Relaxed structures from a DFT study of Cr on Si's site in Si2N2O (Cmc21)

They can include metastable forms and reference structures, such as a clean host or a free molecule. Learned potentials proposed many of the starting structures, and made any amorphous part.

A periodic cell (CrN64O32Si63, net moment 2 μB), relaxed in HSE06:
160
Lattice="4.4423 8.2515 -9.7118 -4.4423 -8.2515 -9.7118 -13.327 -2.7505 0" pbc="T T T"
N -1.949 -0.682 -18.668
Si -11.755 -3.575 -16.996
Si -10.448 -0.827 -16.997
Si -7.307 -0.832 -16.998
Si -1.573 -0.826 -16.997
O -13.328 -3.891 -16.757
O -8.878 -1.155 -16.757
N -11.378 -2.065 -16.245
N -6.384 -2.073 -16.242
N -2.492 -2.071 -16.242
N -6.929 0.671 -16.232
N -1.952 0.681 -16.242
Si -10.459 -4.676 -14.57
Si -7.316 -4.671 -14.567
Si -11.757 -1.918 -14.575
Si -6.01 -1.924 -14.571
Si -2.866 -1.922 -14.571
Si -10.447 0.826 -14.565
Si -7.307 0.823 -14.563
Si -1.574 0.831 -14.572
O -8.888 -4.348 -14.329
O -4.438 -1.609 -14.329
O -8.877 1.141 -14.316
O -0.002 1.155 -14.334
N -10.816 -6.2 -13.834
N -11.387 -3.428 -13.826
N -6.389 -3.429 -13.814
N -2.48 -3.425 -13.812
N -10.831 -0.681 -13.811
N -6.927 -0.682 -13.808
N -1.952 -0.674 -13.815
N -6.391 2.074 -13.813
N -2.497 2.073 -13.817
Si -10.457 -6.348 -12.158
Si -11.765 -3.569 -12.155
Si -7.306 -6.327 -12.135
Si -5.996 -3.574 -12.148
Si -2.853 -3.575 -12.142
Si -10.447 -0.831 -12.14
Si -7.303 -0.833 -12.137
Si -1.58 -0.819 -12.144
Si -6.02 1.925 -12.141
Si -2.878 1.926 -12.146
Si -1.568 4.665 -12.143
Si 1.577 4.669 -12.142
O -8.88 -6.633 -11.891
O -13.335 -3.867 -11.904
O -4.425 -3.89 -11.911
O -8.876 -1.155 -11.903
O -4.449 1.612 -11.905
O 0.005 4.346 -11.906
N -15.27 -7.573 -11.382
N -11.373 -7.589 -11.394
N -10.863 -4.841 -11.45
N -6.895 -4.826 -11.383
N -11.368 -2.074 -11.379
N -6.371 -2.071 -11.382
N -2.475 -2.074 -11.381
N -10.825 0.678 -11.384
N -6.934 0.677 -11.384
N -1.973 0.678 -11.384
N -6.398 3.429 -11.382
N -2.493 3.427 -11.385
N 1.95 6.177 -11.385
Si -16.191 -10.175 -9.711
Si -14.898 -7.422 -9.711
Si -11.756 -7.438 -9.724
Si -6.006 -7.432 -9.714
Si -7.202 -4.658 -9.705
Cr -10.391 -4.604 -9.701
Si -11.791 -1.883 -9.718
Si -5.967 -1.909 -9.715
Si -2.843 -1.912 -9.71
Si -10.45 0.83 -9.711
Si -7.305 0.821 -9.712
Si -1.587 0.843 -9.717
Si -6.017 3.577 -9.712
Si -2.877 3.578 -9.714
Si -1.572 6.32 -9.715
Si 1.573 6.326 -9.714
O -13.325 -7.107 -9.48
O -4.436 -7.109 -9.476
O -4.405 -1.542 -9.486
O -8.877 1.138 -9.468
O -0.027 1.234 -9.515
O -4.447 3.909 -9.48
O 0 6.642 -9.474
O -8.735 -4.214 -9.411
N -15.273 -8.929 -8.955
N -11.384 -8.945 -8.962
N -6.912 -6.18 -8.955
N -6.259 -3.433 -8.96
N -2.492 -3.426 -8.952
N -10.838 -0.672 -8.953
N -6.924 -0.69 -8.96
N -1.91 -0.675 -8.953
N -6.387 2.068 -8.957
N -2.522 2.069 -8.954
N -6.936 4.82 -8.955
N -1.945 4.813 -8.957
N 1.955 4.823 -8.956
N -10.832 -6.22 -8.947
N -11.489 -3.382 -8.926
Si -10.459 -6.331 -7.278
Si -7.307 -6.321 -7.287
Si -11.785 -3.569 -7.252
Si -5.974 -3.578 -7.273
Si -2.853 -3.576 -7.275
Si -10.456 -0.83 -7.283
Si -7.309 -0.837 -7.291
Si -1.576 -0.818 -7.271
Si -6.02 1.922 -7.284
Si -2.882 1.927 -7.28
Si -1.569 4.67 -7.285
Si 1.576 4.671 -7.285
O -8.883 -1.158 -7.056
O -8.88 -6.629 -7.044
O -13.345 -3.897 -6.971
O -4.414 -3.911 -6.991
O -4.45 1.605 -7.03
O 0.004 4.349 -7.047
N -15.25 -7.567 -6.528
N -10.841 -4.818 -6.53
N -6.921 -4.815 -6.535
N -11.38 -2.063 -6.512
N -6.378 -2.072 -6.531
N -2.501 -2.063 -6.527
N -10.826 0.68 -6.527
N -6.943 0.673 -6.538
N -1.955 0.689 -6.524
N -6.396 3.43 -6.53
N -2.497 3.433 -6.527
Si -10.457 -4.67 -4.858
Si -7.31 -4.671 -4.864
Si -6.011 -1.927 -4.857
Si -2.87 -1.923 -4.854
Si -10.451 0.829 -4.856
Si -7.31 0.817 -4.866
Si -1.575 0.832 -4.852
Si -11.756 -1.916 -4.845
O -8.883 -4.351 -4.63
O -4.441 -1.607 -4.607
O -8.879 1.143 -4.616
O -0.003 1.15 -4.607
N -11.376 -3.427 -4.097
N -6.388 -3.434 -4.102
N -2.486 -3.43 -4.101
N -10.833 -0.674 -4.094
N -6.939 -0.689 -4.107
N -1.951 -0.677 -4.1
N -2.497 2.074 -4.097
Si -11.756 -3.578 -2.427
Si -10.454 -0.828 -2.425
Si -7.312 -0.841 -2.435
Si -1.573 -0.83 -2.43
O -13.328 -3.896 -2.19
O -8.883 -1.157 -2.191
N -11.376 -2.071 -1.671
N -6.387 -2.08 -1.676
N -1.949 0.675 -1.671

A periodic cell (CrN64O32Si63, charge -1, net moment 3 μB), relaxed in HSE06:
160
Lattice="4.4423 8.2515 -9.7118 -4.4423 -8.2515 -9.7118 -13.327 -2.7505 0" pbc="T T T"
N -1.951 -0.682 -18.67
Si -11.755 -3.572 -17
Si -10.44 -0.823 -17
Si -7.303 -0.828 -17.002
Si -1.576 -0.823 -16.998
O -13.329 -3.89 -16.765
O -8.875 -1.16 -16.752
N -11.385 -2.055 -16.257
N -6.387 -2.077 -16.239
N -2.492 -2.073 -16.244
N -6.914 0.668 -16.232
N -1.954 0.679 -16.242
Si -10.473 -4.682 -14.574
Si -7.328 -4.668 -14.559
Si -11.765 -1.915 -14.585
Si -6.016 -1.928 -14.567
Si -2.868 -1.925 -14.574
Si -10.436 0.824 -14.565
Si -7.295 0.823 -14.571
Si -1.58 0.835 -14.575
O -8.9 -4.341 -14.338
O -4.442 -1.624 -14.331
O -8.867 1.136 -14.311
O -0.009 1.169 -14.343
N -10.796 -6.23 -13.88
N -11.416 -3.429 -13.857
N -6.405 -3.428 -13.801
N -2.479 -3.426 -13.813
N -10.831 -0.682 -13.817
N -6.92 -0.68 -13.805
N -1.968 -0.669 -13.819
N -6.39 2.077 -13.813
N -2.504 2.074 -13.815
Si -10.488 -6.342 -12.183
Si -11.776 -3.586 -12.172
Si -7.331 -6.31 -12.111
Si -6.013 -3.579 -12.13
Si -2.862 -3.578 -12.142
Si -10.452 -0.842 -12.141
Si -7.3 -0.834 -12.135
Si -1.596 -0.812 -12.147
Si -6.029 1.93 -12.143
Si -2.886 1.929 -12.146
Si -1.564 4.663 -12.145
Si 1.585 4.67 -12.144
O -8.902 -6.634 -11.893
O -4.436 -3.903 -11.918
O -13.358 -3.83 -11.92
O -8.873 -1.156 -11.91
O -4.457 1.625 -11.902
O 0.011 4.347 -11.913
N -10.921 -4.865 -11.539
N -15.274 -7.572 -11.382
N -11.379 -7.602 -11.405
N -11.368 -2.082 -11.391
N -6.357 -2.063 -11.376
N -2.48 -2.076 -11.382
N -10.817 0.678 -11.39
N -6.935 0.678 -11.384
N -1.999 0.677 -11.379
N -6.408 3.43 -11.381
N -2.489 3.426 -11.383
N 1.949 6.181 -11.385
N -6.937 -4.805 -11.347
Si -16.185 -10.173 -9.712
Si -14.889 -7.416 -9.713
Si -11.736 -7.427 -9.723
Si -6.005 -7.427 -9.708
Cr -10.284 -4.604 -9.746
Si -11.786 -1.912 -9.716
Si -5.929 -1.905 -9.713
Si -2.824 -1.897 -9.707
Si -10.451 0.824 -9.713
Si -7.304 0.813 -9.712
Si -1.572 0.85 -9.72
Si -6.018 3.574 -9.714
Si -2.873 3.574 -9.713
Si -1.58 6.318 -9.716
Si 1.57 6.327 -9.714
Si -7.195 -4.623 -9.637
O -13.32 -7.111 -9.489
O -4.43 -7.119 -9.479
O -4.377 -1.48 -9.494
O -8.875 1.135 -9.469
O -0.023 1.271 -9.549
O -4.446 3.903 -9.487
O -0.004 6.636 -9.477
O -8.622 -4.143 -9.12
N -11.402 -8.963 -8.969
N -15.27 -8.924 -8.957
N -10.795 -6.261 -8.953
N -6.129 -3.44 -8.968
N -2.489 -3.418 -8.95
N -10.843 -0.667 -8.959
N -6.916 -0.701 -8.968
N -6.385 2.064 -8.962
N -2.52 2.067 -8.95
N -6.93 4.822 -8.957
N -1.944 4.807 -8.956
N 1.957 4.824 -8.96
N -6.887 -6.179 -8.944
N -11.484 -3.364 -8.921
N -1.88 -0.669 -8.949
Si -10.449 -6.324 -7.305
Si -7.306 -6.312 -7.286
Si -11.762 -3.563 -7.282
Si -5.935 -3.578 -7.27
Si -2.831 -3.566 -7.269
Si -10.458 -0.838 -7.292
Si -7.309 -0.85 -7.302
Si -1.548 -0.806 -7.264
Si -6.023 1.919 -7.286
Si -2.881 1.928 -7.277
Si -1.57 4.668 -7.283
Si 1.579 4.668 -7.289
O -8.881 -1.156 -7.06
O -8.87 -6.618 -7.007
O -4.451 1.605 -7.034
O 0.004 4.349 -7.048
O -13.327 -3.875 -6.942
O -4.381 -3.9 -6.939
N -6.947 0.664 -6.557
N -15.227 -7.561 -6.531
N -10.848 -4.822 -6.53
N -6.884 -4.816 -6.529
N -11.374 -2.058 -6.502
N -6.369 -2.075 -6.535
N -2.481 -2.052 -6.526
N -10.825 0.679 -6.531
N -1.956 0.697 -6.514
N -6.397 3.431 -6.542
N -2.498 3.433 -6.52
Si -10.458 -4.67 -4.872
Si -7.308 -4.67 -4.871
Si -6.009 -1.933 -4.861
Si -2.863 -1.919 -4.855
Si -10.452 0.826 -4.86
Si -7.31 0.803 -4.884
Si -11.758 -1.917 -4.846
Si -1.58 0.843 -4.84
O -8.881 -4.348 -4.639
O -4.437 -1.612 -4.612
O -8.878 1.134 -4.626
O -0.006 1.152 -4.595
N -11.374 -3.427 -4.094
N -6.384 -3.438 -4.102
N -2.474 -3.427 -4.103
N -10.841 -0.67 -4.091
N -6.946 -0.702 -4.116
N -1.959 -0.668 -4.093
N -2.503 2.085 -4.078
Si -11.758 -3.573 -2.429
Si -10.454 -0.827 -2.427
Si -7.314 -0.844 -2.439
Si -1.581 -0.817 -2.425
O -13.334 -3.882 -2.189
O -8.887 -1.17 -2.201
N -11.374 -2.069 -1.671
N -6.389 -2.087 -1.679
N -1.958 0.687 -1.664

A periodic cell (CrN64O32Si63, charge -3, net moment 3 μB), relaxed in HSE06:
160
Lattice="4.4423 8.2515 -9.7118 -4.4423 -8.2515 -9.7118 -13.327 -2.7505 0" pbc="T T T"
N -1.826 -0.834 -18.674
O -0.036 0.45 -17.63
Si -12.029 -3.441 -17.069
Si -10.496 -0.865 -17.02
Si -7.318 -0.825 -17.012
Si -1.351 -0.724 -17.045
O -8.892 -1.117 -16.829
O -13.329 -4.243 -16.408
N -2.497 -2.031 -16.266
N -11.288 -2.104 -16.174
N -6.403 -2.066 -16.238
N -2.088 0.64 -16.156
N -6.946 0.681 -16.246
Si -7.334 -4.672 -14.564
Si -10.48 -4.642 -14.64
Si -11.758 -1.939 -14.566
Si -6.008 -1.927 -14.567
Si -2.855 -1.907 -14.619
Si -10.469 0.807 -14.577
Si -7.315 0.821 -14.574
Si -1.599 0.814 -14.562
O -8.901 -4.332 -14.344
O -4.441 -1.617 -14.318
O -8.891 1.126 -14.338
O -0.011 1.127 -14.335
N -10.821 -6.158 -13.828
N -11.381 -3.433 -13.792
N -6.406 -3.426 -13.807
N -2.484 -3.421 -13.818
N -10.852 -0.681 -13.798
N -6.935 -0.681 -13.813
N -1.968 -0.681 -13.776
N -6.392 2.062 -13.818
N -2.469 2.088 -13.773
Si -10.418 -6.315 -12.161
Si -2.869 -3.581 -12.154
Si -7.247 -6.356 -12.106
Si -11.754 -3.587 -12.14
Si -6.031 -3.583 -12.131
Si -10.465 -0.829 -12.138
Si -7.314 -0.827 -12.141
Si -1.576 -0.833 -12.129
Si -6.006 1.92 -12.142
Si -2.861 1.924 -12.122
Si -1.567 4.681 -12.133
Si 1.584 4.687 -12.14
O -8.855 -6.638 -11.906
O -13.329 -3.892 -11.872
O -4.446 -3.875 -11.913
O -8.888 -1.148 -11.909
O -4.434 1.583 -11.904
O 0.005 4.352 -11.915
N -15.297 -7.591 -11.396
N -11.351 -7.558 -11.393
N -10.837 -4.827 -11.384
N -6.938 -4.811 -11.37
N -11.379 -2.076 -11.377
N -6.392 -2.062 -11.382
N -2.485 -2.083 -11.372
N -10.837 0.674 -11.385
N -6.939 0.679 -11.39
N -1.949 0.676 -11.361
N -6.356 3.421 -11.4
N -2.483 3.434 -11.368
N 1.962 6.182 -11.403
Si -16.404 -10.226 -9.773
Si -14.94 -7.484 -9.714
Si -11.76 -7.428 -9.727
Si -10.457 -4.674 -9.718
Si -7.316 -4.71 -9.677
Si -11.753 -1.93 -9.708
Si -6.025 -1.923 -9.706
Si -2.869 -1.938 -9.707
Si -10.472 0.823 -9.709
Si -7.312 0.839 -9.713
Si -1.575 0.826 -9.695
Si -6.023 3.596 -9.707
Si -2.866 3.587 -9.699
Si -1.537 6.336 -9.713
Si 1.624 6.33 -9.706
Cr -5.489 -7.42 -9.599
O -13.348 -7.171 -9.499
O -8.902 -4.314 -9.5
O -4.443 -1.61 -9.478
O -8.892 1.134 -9.484
O 0.001 1.143 -9.461
O -4.434 3.893 -9.476
O 0.025 6.641 -9.497
N -15.379 -8.964 -8.965
N -11.349 -8.924 -8.963
N -10.861 -6.175 -8.958
N -11.398 -3.441 -8.958
N -2.491 -3.444 -8.959
N -10.816 -0.701 -8.962
N -6.935 -0.669 -8.957
N -6.378 2.065 -8.976
N -6.96 4.796 -8.99
N -1.938 4.83 -8.952
N 1.888 4.763 -8.977
N -6.931 -6.123 -8.888
N -6.415 -3.408 -8.946
N -1.956 -0.684 -8.947
N -2.487 2.075 -8.944
Si -10.464 -6.325 -7.289
Si -7.31 -6.334 -7.28
Si -11.763 -3.572 -7.285
Si -6.035 -3.586 -7.281
Si -2.875 -3.595 -7.288
Si -10.454 -0.813 -7.285
Si -7.303 -0.807 -7.282
Si -1.588 -0.823 -7.272
Si -2.889 1.932 -7.273
Si -6.041 1.998 -7.285
Si -1.562 4.677 -7.277
Si 1.583 4.73 -7.283
O -4.452 -3.885 -7.055
O -4.46 1.618 -7.057
O -8.91 -6.602 -7.02
O -13.338 -3.882 -7.042
O -8.879 -1.136 -7.045
O 0.002 4.358 -7.026
N -6.401 3.497 -6.582
N -15.283 -7.586 -6.535
N -10.854 -4.82 -6.532
N -6.934 -4.81 -6.486
N -11.374 -2.066 -6.54
N -6.39 -2.06 -6.526
N -2.496 -2.084 -6.535
N -10.834 0.69 -6.539
N -6.933 0.701 -6.538
N -1.969 0.682 -6.522
N -2.498 3.439 -6.528
Si -10.456 -4.681 -4.866
Si -11.753 -1.921 -4.864
Si -6.008 -1.917 -4.859
Si -2.853 -1.931 -4.856
Si -10.452 0.841 -4.87
Si -7.299 0.853 -4.867
Si -7.305 -4.675 -4.835
Si -1.584 0.828 -4.839
O -8.887 -4.371 -4.603
O -4.432 -1.621 -4.624
O -8.876 1.131 -4.609
O 0.001 1.152 -4.65
N -11.371 -3.435 -4.133
N -6.406 -3.41 -4.083
N -2.493 -3.445 -4.109
N -10.825 -0.677 -4.121
N -6.905 -0.658 -4.106
N -1.926 -0.701 -4.124
N -2.507 2.081 -4.108
Si -11.732 -3.593 -2.451
Si -10.451 -0.847 -2.444
Si -7.288 -0.809 -2.438
Si -1.535 -0.801 -2.419
O -13.291 -3.984 -2.271
O -8.861 -1.106 -2.217
N -1.813 0.712 -1.762
N -11.308 -2.113 -1.72
N -6.385 -2.063 -1.67
